Calculated properties

Formula & Symmetry & Case & Theory & Theoretical lowest direct band-gap energy E_dir [eV] & experimental value \\
\hline
tetragonal YZr2NbO8 & No. 82 & same cell size and shape as LaZr2NbO8 & mBEEF & 4.020 & - \\
orthorhombic Cu2MgGeS2Te2 & No. 42 & same cell size and shape as Cu2CdGeS2Te2 & TASK & 0.921 & - \\
tetragonal Ag2SI4 & No. 87 & - & WC & 1.374 & - \\
rhombohedral Mg2CdHg4S7 & No. 160 & (0001)-plane biaxial strain: +1.5%, cell clamped out of plane & AM05 & 0.339 & - \\
monoclinic In2AlGaAs2Sb2 & No. 6 & under biaxial strain of -1.5% in the (001) plane & r²SCAN & 0.206 & - \\
rhombohedral LuZnAsO & No. 166 & - & HISS & 1.449 & - \\
CuAu-ordered Ga0.5Al0.5As & - & P = 3 GPa & HSE06@PBE & 2.043 & - \\
cubic BaF2 & No. 225 & initially fluorite-type & GGA-PBEsol & 6.952 & smallest direct gap 11.0 eV (fluorite, single crystal, Γ15-Γ1 interband transition, above exciton peak, reflection spectra) \\
monoclinic MgCdZn2TeSe3 & No. 8 & shear strain of +0.75% between the [010] and [001] directions & DD-r2SCANH & 2.626 & - \\
tetragonal ordered GeS0.75Se0.25 & No. 139 & - & r2SCAN50+SOC & 1.235 & - \\
monoclinic Fr2Ga2P2O & No. 12 & - & r²SCAN & 1.418 & - \\
rhombohedral CaAgSeI & No. 166 & - & vdW-DF3-opt1 & 1.554 & - \\
triclinic Cu2InGaSeTe3 & No. 1 & P = 6 GPa & M08-SO & 3.076 & - \\
orthorhombic LaTaO4 & - & - & HSE & 5.187 & - \\
trigonal TiSi2C3 & No. 156 & - & MS2 & 1.423 & - \\
trigonal AlSnO3 & No. 162 & - & LDA & 2.486 & - \\